DFT results

amorphous HfO2 with 6.7 OH per nm², reaction O-[C3H9Si]* + ZrCp(NMe2)3 → O-Zr(C5H5)(NMe2)2* + [C3H9Si]NMe2 (ZrCp(NMe2)3 = (cyclopentadienyl)tris(dimethylamido)zirconium) at a full inhibitor layer of (dimethylamino)trimethylsilane (bound by SiMe3(NMe2) + H* → SiC3H9* + C2H7N; 2.5 per nm²), 1.19 nm² cell by optB88-vdW//r2SCAN+rVV10 (remark: not checked against measurements; a higher saddle may lie on the way; from a constrained structure, not a true saddle; one patch of a glass that a learned potential made) → saddle-point energy relative to the isolated reactants 1.72 eV, surface reaction barrier starting from the adsorbed state 2.81 eV
clean TiN(100), reaction Ru(EtCp)2 → C14H17Ru* + H* (by C-H scission, on the surface's metal atoms; Ru(EtCp)2 = bis(ethylcyclopentadienyl)ruthenium) at a full inhibitor layer of (dimethylamino)dimethyl(octyl)silane (bound by SiMe2(nOct)(NMe2) → SiC12H28N* + ½ H2; 1.1 per nm²), less one molecule per cell,, lateral cell area: 1.78 nm² by r2SCAN+rVV10 (remark: its electronic state is in doubt) → transition-state C–H distance (reacting atoms) 1.73 Å, transition-state H–Ti distance (reacting atoms) 1.81 Å, transition-state C–Ti distance (reacting atoms) 2.19 Å